With DFT (PBEsol), we obtain for neutral N in an interstitial position in tetragonal Rh₄Cu₅ (space group No. 139) (27-atom supercell, Rh-rich conditions) an E_form of 0.93 eV.
Calculations on the (110) surface of CrMnAl2 (space group P4mm) (4.1 Å film) with DFT (r2SCAN) (remark: doubtful) yield a magnetic moment per atom of 0.03 Bohr magnetons per atom.
With hybrid DFT (HSE06), we obtain for the (11-20) surface of SrGeTeO6 (space group P312) (5.1 Å film) a surface formation energy of 0.99 J/m².
With SevenNet-0 (machine-learned potential), we obtain for an orthorhombic CrMoAs₂(010) slab (space group No. 26) (6.2 Å thick) a surface formation energy of 1.93 J/m².